DFT results

DFT (PBE) run on GaInP₂ [P3m1, trigonal] finished: E_form = -0.28 eV/atom
PBE+D3(BJ) run on Ti₃S₅Se [P3m1, trigonal] finished: E_form = -1.38 eV/atom
MACE-MPA-0 (machine-learned potential) run on Pd₂IrCo₂Si₅ [P4mm, tetragonal] (remark: doubtful: it relaxed to a cell whose proportions differ from the given one's by over 8%) finished: E_form = -0.33 eV/atom
r2SCAN meta-GGA run on Zn₃CdMgO₅ [R3m, rhombohedral] (remark: doubtful: it includes the strain energy of another functional's geometry) finished: E_form = -1.77 eV/atom
DFT (PBEsol) run on YScInN3 [C2/m], C2/m order with 57% unlike pairs finished: E_form = -1.23 eV/atom
r2SCAN meta-GGA run on Ga2GeSiO7 [Cm] (remark: doubtful: it includes the strain energy of another functional's geometry) finished: E_form = -2.20 eV/atom
DFT (PBE) run on Co₂SrAs₂ [I4/mmm, tetragonal] finished: E_form = -0.61 eV/atom
r2SCAN meta-GGA run on Ta₂Se₅ [Cmmm, orthorhombic] finished: E_form = -0.48 eV/atom
PET-MAD-S 1.6 (machine-learned potential) run on ScInTl₂F₆ [Fm3̄m, cubic] finished: E_form = -2.83 eV/atom
DFT (PBE) run on KSrZrBiO6 [F-43m] finished: E_form = -2.19 eV/atom
DFT (PBE) run on GdGa3O6 [R3] finished: E_form = -2.15 eV/atom
PBE+D4 run on AlB₃P₄ [Imm2, orthorhombic] (remark: doubtful: it includes the strain energy of another functional's geometry) finished: E_form = 0.24 eV/atom
MACE-MPA-0 (machine-learned potential) run on Nb₂Sn₂Pb₄O₁₃ [Imm2, orthorhombic] finished: E_form = -1.97 eV/atom
PET-MAD-S 1.6 (machine-learned potential) run on Pb4CI4 [I4/mmm] finished: E_form = -0.04 eV/atom
r2SCAN meta-GGA run on ZrTiTa2Si4 [Pmm2] finished: E_form = -0.38 eV/atom
PET-OMat-S (machine-learned potential) run on Fe3PtCo2 [P4/mmm] finished: E_form = -0.09 eV/atom
RPBE run on AlRuLa₂O₆ [P4/mmm, tetragonal] (remark: doubtful: it includes the strain energy of another functional's geometry) finished: E_form = -2.40 eV/atom
DFT (PBEsol) run on BiTlS₂ [P6₃/mmc, hexagonal] finished: E_form = -0.43 eV/atom
r2SCAN meta-GGA run on TaHfWC3 [I4mm] (remark: doubtful: it includes the strain energy of another functional's geometry) finished: E_form = -0.56 eV/atom
vdW-DF2 run on Ge₂BiSb₃Se₈ [Cm, monoclinic] finished: E_form = -0.32 eV/atom
DFT (PBE) run on rock-salt GeTe (remark: doubtful: it includes the strain energy of another functional's geometry) finished: E_form = -0.06 eV/atom [experimental value: GeTe (R3m): formation enthalpy = -7.8 kcal/mol (298 K)]
PET-OMat-S (machine-learned potential) run on MoPtNiAl3 [Amm2] finished: E_form = -0.57 eV/atom
PET-MAD-S 1.6 (machine-learned potential) run on InBP₂ [P3m1, trigonal] finished: E_form = 0.06 eV/atom
DFT (PBE) run on VZnO₂S [P4/mmm, tetragonal] finished: E_form = -1.34 eV/atom